Simulation summary

formula & space group & case & theory & remark & result \\
\hline
HfZrO4 (HZO) & #7 & substitutional carbon impurity at the oxygen site (C(O)), atomically ordered alloy, global-minimum geometry for each charge state q & HSE06 & not checked against measurements & change in defect formation energy at -1.5% volumetric strain under hydrostatic deformation, charge state -2, Fermi level at the VBM 174 meV; change in defect formation energy at +1.5% volumetric strain under hydrostatic deformation, charge state -2, Fermi level at the VBM -157 meV; ΔE_form (-2% biaxial strain, (001) plane, q = -2, EF at VBM) 233 meV; ΔE_form (+2% biaxial strain, (001) plane, q = -2, EF at VBM) -199 meV; strain-induced shift in formation energy for charge state q = -2 with EF at the valence band maximum, uniaxial stress along [100], ε = -1% -16 meV; strain-induced shift in formation energy for charge state q = -2 with EF at the valence band maximum, uniaxial stress along [100], ε = +1% 17 meV \\
BN (boron nitride) & #216 & missing boron atom (v(B)), most stable geometry for each charge state & HSE06 & not checked against measurements & ΔE^f (q = 0, hydrostatic, ΔV/V0 = -1.5%) 46 meV; ΔE^f (q = 0, hydrostatic, ΔV/V0 = +1.5%) -56 meV; formation energy relative to the unstrained crystal at -2% biaxial strain in the (001) plane, most stable orientation, defect charge 0 49 meV; formation energy relative to the unstrained crystal at +2% biaxial strain in the (001) plane, most stable orientation, defect charge 0 -158 meV; formation enthalpy change of the defect in charge state 0 with uniaxial loading along [110] to -1% strain, preferred orientation 19 meV; formation enthalpy change of the defect in charge state 0 with uniaxial loading along [110] to +1% strain, preferred orientation -34 meV \\
4H-silicon carbide & - & substitutional oxygen impurity at the carbon site (O(C)), most stable geometry for each charge state & HSE06 & not checked against measurements & change in defect formation energy at -1.5% volumetric strain under hydrostatic deformation, charge state +1, Fermi level at the VBM 26 meV; change in defect formation energy at +1.5% volumetric strain under hydrostatic deformation, charge state +1, Fermi level at the VBM -27 meV; ΔE_form (+2% biaxial strain, (001) plane, q = +1, EF at VBM) -90 meV; formation enthalpy change of the defect in charge state +1 with uniaxial loading along [100] to -1% strain, preferred orientation, Fermi energy at the valence-band edge 29 meV; formation enthalpy change of the defect in charge state +1 with uniaxial loading along [100] to +1% strain, preferred orientation, Fermi energy at the valence-band edge -35 meV \\
MgO & Fm-3m & P on O's site, in its lowest form at each charge & HSE06 & the supercell may bias an open shell's anisotropy; not checked against measurements & ΔE^f (q = 0, hydrostatic, ΔV/V0 = -1.5%) 327 meV; ΔE^f (q = 0, hydrostatic, ΔV/V0 = +1.5%) -319 meV; formation energy relative to the unstrained crystal at -2% biaxial strain in the (001) plane, most stable orientation, defect charge 0 634 meV; formation energy relative to the unstrained crystal at +2% biaxial strain in the (001) plane, most stable orientation, defect charge 0 -538 meV; formation enthalpy change of the defect in charge state 0 with uniaxial loading along [110] to -1% strain, preferred orientation 106 meV; formation enthalpy change of the defect in charge state 0 with uniaxial loading along [110] to +1% strain, preferred orientation -170 meV \\
B2 RuAl & Pm-3m & Pt on Ru's site & PBEsol & not checked against measurements & ΔE^f (hydrostatic, ΔV/V0 = -1.5%) 21 meV; ΔE^f (hydrostatic, ΔV/V0 = +1.5%) -20 meV; E_f(ε) − E_f(0) for biaxial strain ε = -2% in the (001) plane 41 meV; E_f(ε) − E_f(0) for biaxial strain ε = +2% in the (001) plane -13 meV; formation energy change ΔE_form (uniaxial stress ∥ [100], -1% strain) 6 meV; formation energy change ΔE_form (uniaxial stress ∥ [100], +1% strain) -3 meV \\
α-quartz SiO2 & P3221 & N on O's site next to interstitial H, in its lowest form at each charge & HSE06 & the supercell may bias an open shell's anisotropy; not checked against measurements & change in defect formation energy at -1.5% volumetric strain under hydrostatic deformation, charge state +1, Fermi level at the VBM 8 meV; change in defect formation energy at +1.5% volumetric strain under hydrostatic deformation, charge state +1, Fermi level at the VBM -4 meV; ΔE_form (-2% biaxial strain, (001) plane, q = +1, EF at VBM) -3 meV; ΔE_form (+2% biaxial strain, (001) plane, q = +1, EF at VBM) 20 meV; formation enthalpy change of the defect in charge state +1 with uniaxial loading along [100] to -1% strain, preferred orientation, Fermi energy at the valence-band edge -12 meV; formation enthalpy change of the defect in charge state +1 with uniaxial loading along [100] to +1% strain, preferred orientation, Fermi energy at the valence-band edge 4 meV \\
wurtzite aluminum nitride & #186 & substitutional potassium impurity at the aluminum site (K(Al)), most stable geometry for each charge state & HSE06 & the spin is unsure; not checked against measurements & ΔE^f (q = 0, hydrostatic, ΔV/V0 = -1.5%) 311 meV; ΔE^f (q = 0, hydrostatic, ΔV/V0 = +1.5%) -309 meV; formation energy at -2% (001) biaxial strain relative to the unstrained crystal, q = 0 605 meV; formation energy at +2% (001) biaxial strain relative to the unstrained crystal, q = 0 -661 meV; formation enthalpy change of the defect in charge state 0 with uniaxial loading along [100] to -1% strain, preferred orientation 102 meV; formation enthalpy change of the defect in charge state 0 with uniaxial loading along [100] to +1% strain, preferred orientation -128 meV \\
alpha-quartz GeO2 & P3121 & vacancy of Ge next to a vacancy of O, in its lowest form at each charge & HSE06 & the supercell may bias an open shell's anisotropy; not checked against measurements & change in defect formation energy at -1.5% volumetric strain under hydrostatic deformation, charge state +1, Fermi level at the VBM -64 meV; change in defect formation energy at +1.5% volumetric strain under hydrostatic deformation, charge state +1, Fermi level at the VBM 59 meV; ΔE_form (-2% biaxial strain, (001) plane, q = +1, EF at VBM) -214 meV; ΔE_form (+2% biaxial strain, (001) plane, q = +1, EF at VBM) 206 meV; formation enthalpy change of the defect in charge state +1 with uniaxial loading along [100] to -1% strain, preferred orientation, Fermi energy at the valence-band edge -151 meV; formation enthalpy change of the defect in charge state +1 with uniaxial loading along [100] to +1% strain, preferred orientation, Fermi energy at the valence-band edge -42 meV \\
HfO2 & Pca21 & C on O's site next to C on O's site, in its lowest form at each charge & HSE06 & the supercell may bias an open shell's anisotropy; not checked against measurements & change in defect formation energy at -1.5% volumetric strain under hydrostatic deformation, charge state +1, Fermi level at the VBM 153 meV; change in defect formation energy at +1.5% volumetric strain under hydrostatic deformation, charge state +1, Fermi level at the VBM -159 meV; ΔE_form (-2% biaxial strain, (001) plane, q = +1, EF at VBM) 670 meV; ΔE_form (+2% biaxial strain, (001) plane, q = +1, EF at VBM) -682 meV; strain-induced shift in formation energy for charge state q = +1 with EF at the valence band maximum, uniaxial stress along [100], ε = -1% 132 meV; strain-induced shift in formation energy for charge state q = +1 with EF at the valence band maximum, uniaxial stress along [100], ε = +1% -138 meV \\
diamond cubic silicon & #227 & aluminum on a lattice site complexed with an interstitial oxygen atom (Al(Si)–O(i)), most stable geometry for each charge state & HSE06 & - & change in defect formation energy at -1.5% volumetric strain under hydrostatic deformation, charge state -1, Fermi level at the VBM 150 meV; change in defect formation energy at +1.5% volumetric strain under hydrostatic deformation, charge state -1, Fermi level at the VBM -150 meV; formation enthalpy change of the defect in charge state -1 with uniaxial loading along [110] to -1% strain, preferred orientation, Fermi energy at the valence-band edge -60 meV \\
β-gallium oxide & - & missing oxygen atom (v(O)), most stable geometry for each charge state & HSE06 & not checked against measurements & ΔE^f (q = 0, hydrostatic, ΔV/V0 = -1.5%) -47 meV; ΔE^f (q = 0, hydrostatic, ΔV/V0 = +1.5%) 36 meV; formation energy at -2% (001) biaxial strain relative to the unstrained crystal, q = 0 -184 meV; formation energy at +2% (001) biaxial strain relative to the unstrained crystal, q = 0 138 meV; ΔEf (q = 0) at -1% strain under uniaxial stress along [100] 41 meV; ΔEf (q = 0) at +1% strain under uniaxial stress along [100] -48 meV \\
alpha-alumina & - & substitutional silicon impurity at the aluminum site complexed with a missing aluminum atom (Si(Al)–v(Al)), most stable geometry for each charge state & HSE06 & the supercell may bias an open shell's anisotropy; not checked against measurements & change in defect formation energy at -1.5% volumetric strain under hydrostatic deformation, charge state -1, Fermi level at the VBM -10 meV; change in defect formation energy at +1.5% volumetric strain under hydrostatic deformation, charge state -1, Fermi level at the VBM -6 meV; ΔE_form (-2% biaxial strain, (001) plane, q = -1, EF at VBM) -322 meV; ΔE_form (+2% biaxial strain, (001) plane, q = -1, EF at VBM) -24 meV; formation enthalpy change of the defect in charge state -1 with uniaxial loading along [100] to -1% strain, preferred orientation, Fermi energy at the valence-band edge -63 meV; formation enthalpy change of the defect in charge state -1 with uniaxial loading along [100] to +1% strain, preferred orientation, Fermi energy at the valence-band edge -11 meV \\
m-zirconia & - & substitutional copper impurity at the zirconium site (Cu(Zr)), most stable geometry for each charge state & HSE06 & the supercell may bias an open shell's anisotropy; not checked against measurements & change in defect formation energy at -1.5% volumetric strain under hydrostatic deformation, charge state -2, Fermi level at the VBM 44 meV; change in defect formation energy at +1.5% volumetric strain under hydrostatic deformation, charge state -2, Fermi level at the VBM -35 meV; ΔE_form (-2% biaxial strain, (001) plane, q = -2, EF at VBM) 336 meV; ΔE_form (+2% biaxial strain, (001) plane, q = -2, EF at VBM) -218 meV; strain-induced shift in formation energy for charge state q = -2 with EF at the valence band maximum, uniaxial stress along [100], ε = -1% 59 meV; strain-induced shift in formation energy for charge state q = -2 with EF at the valence band maximum, uniaxial stress along [100], ε = +1% -65 meV \\
bixbyite indium oxide & #206 & substitutional copper impurity at the indium site (Cu(In)), most stable geometry for each charge state & HSE06 & the supercell may bias an open shell's anisotropy; not checked against measurements & ΔE^f (q = 0, hydrostatic, ΔV/V0 = -1.5%) -141 meV; ΔE^f (q = 0, hydrostatic, ΔV/V0 = +1.5%) 132 meV; formation energy relative to the unstrained crystal at -2% biaxial strain in the (001) plane, most stable orientation, defect charge 0 -196 meV; formation energy relative to the unstrained crystal at +2% biaxial strain in the (001) plane, most stable orientation, defect charge 0 177 meV; formation enthalpy change of the defect in charge state 0 with uniaxial loading along [110] to -1% strain, preferred orientation -41 meV; formation enthalpy change of the defect in charge state 0 with uniaxial loading along [110] to +1% strain, preferred orientation 22 meV \\
hafnon (hafnium silicate) & - & substitutional bismuth impurity at the hafnium site (Bi(Hf)), most stable geometry for each charge state & HSE06 & not checked against measurements & change in defect formation energy at -1.5% volumetric strain under hydrostatic deformation, charge state -1, Fermi level at the VBM 320 meV; change in defect formation energy at +1.5% volumetric strain under hydrostatic deformation, charge state -1, Fermi level at the VBM -314 meV; ΔE_form (-2% biaxial strain, (001) plane, q = -1, EF at VBM) 595 meV; ΔE_form (+2% biaxial strain, (001) plane, q = -1, EF at VBM) -540 meV; strain-induced shift in formation energy for charge state q = -1 with EF at the valence band maximum, uniaxial stress along [100], ε = -1% 136 meV; strain-induced shift in formation energy for charge state q = -1 with EF at the valence band maximum, uniaxial stress along [100], ε = +1% -132 meV \\
bcc molybdenum & - & gallium on a lattice site (Ga(Mo)) & PBEsol & this method missed its lab check & ΔE^f (hydrostatic, ΔV/V0 = -1.5%) -37 meV; ΔE^f (hydrostatic, ΔV/V0 = +1.5%) 31 meV; E_f(ε) − E_f(0) for biaxial strain ε = -2% in the (110) plane -65 meV; E_f(ε) − E_f(0) for biaxial strain ε = +2% in the (110) plane 35 meV; formation energy change ΔE_form (uniaxial stress ∥ [100], -1% strain) -17 meV; formation energy change ΔE_form (uniaxial stress ∥ [100], +1% strain) 5 meV \\
fluorite calcium fluoride & - & substitutional lanthanum impurity at the calcium site (La(Ca)), most stable geometry for each charge state & HSE06 & not checked against measurements & change in defect formation energy at -1.5% volumetric strain under hydrostatic deformation, charge state +1, Fermi level at the VBM 80 meV; change in defect formation energy at +1.5% volumetric strain under hydrostatic deformation, charge state +1, Fermi level at the VBM -76 meV; E_f(ε) − E_f(0) for charge state q = +1 with EF at the VBM, biaxial strain ε = -2% in the (001) plane, most favorable orientation 226 meV; E_f(ε) − E_f(0) for charge state q = +1 with EF at the VBM, biaxial strain ε = +2% in the (001) plane, most favorable orientation -31 meV; formation enthalpy change of the defect in charge state +1 with uniaxial loading along [110] to -1% strain, preferred orientation, Fermi energy at the valence-band edge 28 meV; formation enthalpy change of the defect in charge state +1 with uniaxial loading along [110] to +1% strain, preferred orientation, Fermi energy at the valence-band edge -5 meV \\
β-silicon nitride & - & nitrogen-on-silicon antisite defect (N(Si)), most stable geometry for each charge state & HSE06 & not checked against measurements & change in defect formation energy at -1.5% volumetric strain under hydrostatic deformation, charge state -1, Fermi level at the VBM 34 meV; change in defect formation energy at +1.5% volumetric strain under hydrostatic deformation, charge state -1, Fermi level at the VBM -58 meV; ΔE_form (-2% biaxial strain, (001) plane, q = -1, EF at VBM) 6 meV; ΔE_form (+2% biaxial strain, (001) plane, q = -1, EF at VBM) -158 meV; formation enthalpy change of the defect in charge state -1 with uniaxial loading along [100] to -1% strain, preferred orientation, Fermi energy at the valence-band edge -52 meV; formation enthalpy change of the defect in charge state -1 with uniaxial loading along [100] to +1% strain, preferred orientation, Fermi energy at the valence-band edge -85 meV \\
theta-CuAl2 & I4/mcm & Sn on Al's site & PBEsol & not checked against measurements & ΔE^f (hydrostatic, ΔV/V0 = -1.5%) 86 meV; ΔE^f (hydrostatic, ΔV/V0 = +1.5%) -82 meV; E_f(ε) − E_f(0) for biaxial strain ε = -2% in the (001) plane 133 meV; E_f(ε) − E_f(0) for biaxial strain ε = +2% in the (001) plane -96 meV; formation energy change ΔE_form (uniaxial stress ∥ [100], -1% strain) 20 meV; formation energy change ΔE_form (uniaxial stress ∥ [100], +1% strain) -15 meV \\
fcc iridium & #225 & indium on a lattice site (In(Ir)) & PBEsol & this method missed its lab check & ΔE^f (hydrostatic, ΔV/V0 = -1.5%) 163 meV; ΔE^f (hydrostatic, ΔV/V0 = +1.5%) -163 meV; E_f(ε) − E_f(0) for biaxial strain ε = -2% in the (111) plane 302 meV; E_f(ε) − E_f(0) for biaxial strain ε = +2% in the (111) plane -345 meV; formation energy change ΔE_form (uniaxial stress ∥ [100], -1% strain) 44 meV; formation energy change ΔE_form (uniaxial stress ∥ [100], +1% strain) -50 meV \\
zinc blende SiGe & - & interstitial tungsten atom (W(i)), atomically ordered alloy, global-minimum geometry for each charge state q & HSE06 & not checked against measurements & change in defect formation energy at -1.5% volumetric strain under hydrostatic deformation, charge state +1, Fermi level at the VBM 56 meV; change in defect formation energy at +1.5% volumetric strain under hydrostatic deformation, charge state +1, Fermi level at the VBM -51 meV; E_f(ε) − E_f(0) for charge state q = +1 with EF at the VBM, biaxial strain ε = -2% in the (001) plane, most favorable orientation 197 meV; E_f(ε) − E_f(0) for charge state q = +1 with EF at the VBM, biaxial strain ε = +2% in the (001) plane, most favorable orientation 87 meV; formation enthalpy change of the defect in charge state +1 with uniaxial loading along [110] to -1% strain, preferred orientation, Fermi energy at the valence-band edge 90 meV; formation enthalpy change of the defect in charge state +1 with uniaxial loading along [110] to +1% strain, preferred orientation, Fermi energy at the valence-band edge 15 meV \\
zinc blende gallium phosphide & #216 & phosphorus interstitial (P(i)), most stable geometry for each charge state & HSE06 & not checked against measurements & ΔE^f (q = 0, hydrostatic, ΔV/V0 = -1.5%) 181 meV; ΔE^f (q = 0, hydrostatic, ΔV/V0 = +1.5%) -176 meV; formation enthalpy change of the defect in charge state 0 with uniaxial loading along [110] to -1% strain, preferred orientation -5 meV; formation enthalpy change of the defect in charge state 0 with uniaxial loading along [110] to +1% strain, preferred orientation -117 meV \\
wurtzite gallium nitride & #186 & substitutional arsenic impurity at the nitrogen site complexed with a missing gallium atom (As(N)–v(Ga)), most stable geometry for each charge state & HSE06 & not checked against measurements & change in defect formation energy at -1.5% volumetric strain under hydrostatic deformation, charge state -2, Fermi level at the VBM 166 meV; change in defect formation energy at +1.5% volumetric strain under hydrostatic deformation, charge state -2, Fermi level at the VBM -181 meV; ΔE_form (-2% biaxial strain, (001) plane, q = -2, EF at VBM) 36 meV; ΔE_form (+2% biaxial strain, (001) plane, q = -2, EF at VBM) -480 meV; formation enthalpy change of the defect in charge state -2 with uniaxial loading along [100] to -1% strain, preferred orientation, Fermi energy at the valence-band edge -95 meV; formation enthalpy change of the defect in charge state -2 with uniaxial loading along [100] to +1% strain, preferred orientation, Fermi energy at the valence-band edge -160 meV \\
InGaZnO4 & P2/m & vacancy of O next to a vacancy of Zn, with its cations ordered, in its lowest form at each charge & HSE06 & not checked against measurements & ΔE^f (q = 0, hydrostatic, ΔV/V0 = -1.5%) -10 meV; ΔE^f (q = 0, hydrostatic, ΔV/V0 = +1.5%) -13 meV; formation energy at -2% (001) biaxial strain relative to the unstrained crystal, q = 0 200 meV; formation energy at +2% (001) biaxial strain relative to the unstrained crystal, q = 0 -258 meV; ΔEf (q = 0) at -1% strain under uniaxial stress along [100] 74 meV; ΔEf (q = 0) at +1% strain under uniaxial stress along [100] -80 meV \\